Simulation summary

We ran r²SCAN+rVV10 on UCr2Cs2Se6 (C2/m, no. 12) (T/K = 600) and found that its lattice thermal conductivity within one 100 nm grain (a) is 0.75 W/(m K), its lattice thermal conductivity within one 100 nm grain (b) is 0.73 W/(m K) and its lattice thermal conductivity within one 100 nm grain (c) is 0.39 W/(m K).

We ran r²SCAN on AlLaCaO4 (I4mm, no. 107) (T/K = 600) and found that its lattice thermal conductivity within one 100 nm grain (a) is 3.7 W/(m K), its lattice thermal conductivity within one 100 nm grain (b) is 3.7 W/(m K) and its lattice thermal conductivity within one 100 nm grain (c) is 2.2 W/(m K).

When Zr2Te (Pnma, no. 62) (T/K = 300) is calculated with r²SCAN (remark: metallic, and in good metals electrons carry most of the heat; the lattice part leaves out scattering by electrons, so may be too high), the lattice thermal conductivity within one 100 nm grain (a) is 2.0 W/(m K), the lattice thermal conductivity within one 100 nm grain (b) is 3.9 W/(m K) and the lattice thermal conductivity within one 100 nm grain (c) is 2.5 W/(m K).

We ran r²SCAN+rVV10 on HgCd2Se2S (Cmc21) (at 300 K) and found that its lattice thermal conductivity within one 100 nm grain (a) is 0.71 W/(m K), its lattice thermal conductivity within one 100 nm grain (b) is 0.61 W/(m K) and its lattice thermal conductivity within one 100 nm grain (c) is 0.80 W/(m K).

When ZnMn2O4 (I41/amd) (at 600 K) is calculated with r²SCAN+U, the lattice thermal conductivity within one 100 nm grain (a) is 7.1 W/(m K), the lattice thermal conductivity within one 100 nm grain (b) is 7.1 W/(m K) and the lattice thermal conductivity within one 100 nm grain (c) is 3.4 W/(m K).

When CrInMgO4 (P4_122, no. 91) (T/K = 600) is calculated with r²SCAN+U, the lattice thermal conductivity within one 100 nm grain (a) is 4.7 W/(m K), the lattice thermal conductivity within one 100 nm grain (b) is 4.7 W/(m K) and the lattice thermal conductivity within one 100 nm grain (c) is 5.0 W/(m K).

We ran r²SCAN on Cd3O2S (Cc, no. 9) (T/K = 300) and found that its lattice thermal conductivity within one 100 nm grain (a) is 2.8 W/(m K), its lattice thermal conductivity within one 100 nm grain (b) is 2.4 W/(m K) and its lattice thermal conductivity within one 100 nm grain (c) is 2.9 W/(m K).

We ran r²SCAN+rVV10 on Ba2Sr2As2O (I4/mmm) (at 300 K) and found that its lattice thermal conductivity within one 100 nm grain (a) is 1.5 W/(m K), its lattice thermal conductivity within one 100 nm grain (b) is 1.5 W/(m K) and its lattice thermal conductivity within one 100 nm grain (c) is 0.86 W/(m K).

We ran r²SCAN on AlBaGeF (P4/nmm, no. 129) (T/K = 600) and found that its lattice thermal conductivity within one 100 nm grain (a) is 2.8 W/(m K), its lattice thermal conductivity within one 100 nm grain (b) is 2.8 W/(m K) and its lattice thermal conductivity within one 100 nm grain (c) is 0.98 W/(m K).

We ran r²SCAN+U on BaMn2O9P2 (C2, no. 5) (T/K = 300) and found that its lattice thermal conductivity within one 100 nm grain (a) is 3.5 W/(m K), its lattice thermal conductivity within one 100 nm grain (b) is 2.1 W/(m K) and its lattice thermal conductivity within one 100 nm grain (c) is 1.0 W/(m K).

We ran r²SCAN+U on TiCoY2O6 (P2_1/c, no. 14) (T/K = 600) and found that its lattice thermal conductivity within one 100 nm grain (a) is 2.3 W/(m K), its lattice thermal conductivity within one 100 nm grain (b) is 2.3 W/(m K) and its lattice thermal conductivity within one 100 nm grain (c) is 2.1 W/(m K).

When ScMn3Ba4O12 (R-3m, no. 166) (T/K = 600) is calculated with r²SCAN+U, the lattice thermal conductivity within one 100 nm grain (a) is 1.7 W/(m K), the lattice thermal conductivity within one 100 nm grain (b) is 1.7 W/(m K) and the lattice thermal conductivity within one 100 nm grain (c) is 2.1 W/(m K).

When Ba2In2O5 (Pmm2) (at 300 K) is calculated with r²SCAN, the lattice thermal conductivity within one 100 nm grain (a) is 2.4 W/(m K), the lattice thermal conductivity within one 100 nm grain (b) is 1.7 W/(m K) and the lattice thermal conductivity within one 100 nm grain (c) is 1.6 W/(m K).

When ordered Mg0.2Zn0.8Te (P3m1, no. 156) (T/K = 300) is calculated with r²SCAN+rVV10, the lattice thermal conductivity within one 100 nm grain (a) is 5.2 W/(m K), the lattice thermal conductivity within one 100 nm grain (b) is 5.2 W/(m K) and the lattice thermal conductivity within one 100 nm grain (c) is 2.8 W/(m K).

When MoDyB4 (Pbam, no. 55) (T/K = 300) is calculated with r²SCAN, the lattice thermal conductivity within one 100 nm grain (a) is 10 W/(m K), the lattice thermal conductivity within one 100 nm grain (b) is 8.6 W/(m K) and the lattice thermal conductivity within one 100 nm grain (c) is 11 W/(m K).

We ran r²SCAN on Pt3Ba2O8 (R-3m, no. 166) (T/K = 600) and found that its lattice thermal conductivity within one 100 nm grain (a) is 5.1 W/(m K), its lattice thermal conductivity within one 100 nm grain (b) is 5.1 W/(m K) and its lattice thermal conductivity within one 100 nm grain (c) is 2.6 W/(m K).

We ran r²SCAN on AlGaZnS4 (I-4, no. 82) (T/K = 300) and found that its lattice thermal conductivity within one 100 nm grain (a) is 4.8 W/(m K), its lattice thermal conductivity within one 100 nm grain (b) is 4.8 W/(m K) and its lattice thermal conductivity within one 100 nm grain (c) is 6.2 W/(m K).

When VLiP2O7 (P2_1, no. 4) (T/K = 300) is calculated with r²SCAN+U, the lattice thermal conductivity within one 100 nm grain (a) is 4.0 W/(m K), the lattice thermal conductivity within one 100 nm grain (b) is 3.3 W/(m K) and the lattice thermal conductivity within one 100 nm grain (c) is 3.2 W/(m K).

We ran r²SCAN on Al2SiS (I-42d, no. 122) (T/K = 600) and found that its lattice thermal conductivity within one 100 nm grain (a) is 7.0 W/(m K), its lattice thermal conductivity within one 100 nm grain (b) is 7.0 W/(m K) and its lattice thermal conductivity within one 100 nm grain (c) is 6.4 W/(m K).

We ran r²SCAN+rVV10 on Rb3BP2 (C2/c, no. 15) (T/K = 300) and found that its lattice thermal conductivity within one 100 nm grain (a) is 0.68 W/(m K), its lattice thermal conductivity within one 100 nm grain (b) is 0.46 W/(m K) and its lattice thermal conductivity within one 100 nm grain (c) is 0.66 W/(m K).

When BeMgTe2 (Pmn2_1, no. 31) (T/K = 600) is calculated with r²SCAN+rVV10, the lattice thermal conductivity within one 100 nm grain (a) is 4.4 W/(m K), the lattice thermal conductivity within one 100 nm grain (b) is 3.2 W/(m K) and the lattice thermal conductivity within one 100 nm grain (c) is 3.2 W/(m K).

We ran r²SCAN+rVV10 on SnCrSe3 (P2_1/m, no. 11) (T/K = 600) (remark: metallic, and in good metals electrons carry most of the heat; the lattice part leaves out scattering by electrons, so may be too high) and found that its lattice thermal conductivity within one 100 nm grain (a) is 1.5 W/(m K), its lattice thermal conductivity within one 100 nm grain (b) is 2.3 W/(m K) and its lattice thermal conductivity within one 100 nm grain (c) is 0.28 W/(m K).

When Bi2NiAlO6 (R3) (at 600 K) is calculated with r²SCAN+U, the lattice thermal conductivity within one 100 nm grain (a) is 1.9 W/(m K), the lattice thermal conductivity within one 100 nm grain (b) is 1.9 W/(m K) and the lattice thermal conductivity within one 100 nm grain (c) is 1.6 W/(m K).

When ZnSrSb (C2/m, no. 12) (T/K = 600) is calculated with r²SCAN+rVV10, the lattice thermal conductivity within one 100 nm grain (a) is 1.2 W/(m K), the lattice thermal conductivity within one 100 nm grain (b) is 0.97 W/(m K) and the lattice thermal conductivity within one 100 nm grain (c) is 0.66 W/(m K).

When Cs2CeBr4Cl2 (C2/m) (at 300 K) is calculated with r²SCAN+rVV10, the lattice thermal conductivity within one 100 nm grain (a) is 0.33 W/(m K), the lattice thermal conductivity within one 100 nm grain (b) is 0.33 W/(m K) and the lattice thermal conductivity within one 100 nm grain (c) is 0.28 W/(m K).

When Ga2MgTe4 (I-42m, no. 121) (T/K = 300) is calculated with r²SCAN+rVV10, the lattice thermal conductivity within one 100 nm grain (a) is 5.0 W/(m K), the lattice thermal conductivity within one 100 nm grain (b) is 5.0 W/(m K) and the lattice thermal conductivity within one 100 nm grain (c) is 1.7 W/(m K).

When Ga2CaS4 (Cccm, no. 66) (T/K = 600) is calculated with r²SCAN, the lattice thermal conductivity within one 100 nm grain (a) is 2.2 W/(m K), the lattice thermal conductivity within one 100 nm grain (b) is 0.90 W/(m K) and the lattice thermal conductivity within one 100 nm grain (c) is 0.85 W/(m K).

When Al2MnTe4 (I-4, no. 82) (T/K = 600) is calculated with r²SCAN+rVV10, the lattice thermal conductivity within one 100 nm grain (a) is 1.4 W/(m K), the lattice thermal conductivity within one 100 nm grain (b) is 1.4 W/(m K) and the lattice thermal conductivity within one 100 nm grain (c) is 1.7 W/(m K).

We ran r²SCAN on Lu2SrO4 (Cmcm, no. 63) (T/K = 600) and found that its lattice thermal conductivity within one 100 nm grain (a) is 5.0 W/(m K), its lattice thermal conductivity within one 100 nm grain (b) is 2.8 W/(m K) and its lattice thermal conductivity within one 100 nm grain (c) is 2.4 W/(m K).

We ran r²SCAN+U on Ni2CaO4 (P2/c, no. 13) (T/K = 300) and found that its lattice thermal conductivity within one 100 nm grain (a) is 4.6 W/(m K), its lattice thermal conductivity within one 100 nm grain (b) is 6.7 W/(m K) and its lattice thermal conductivity within one 100 nm grain (c) is 4.0 W/(m K).

When SnCuLa3Se7 (P6_3, no. 173) (T/K = 300) is calculated with r²SCAN+rVV10, the lattice thermal conductivity within one 100 nm grain (a) is 0.83 W/(m K), the lattice thermal conductivity within one 100 nm grain (b) is 0.83 W/(m K) and the lattice thermal conductivity within one 100 nm grain (c) is 0.99 W/(m K).

We ran r²SCAN on ZrS2 (P21/m) (at 600 K) and found that its lattice thermal conductivity within one 100 nm grain (a) is 2.3 W/(m K), its lattice thermal conductivity within one 100 nm grain (b) is 3.7 W/(m K) and its lattice thermal conductivity within one 100 nm grain (c) is 4.0 W/(m K).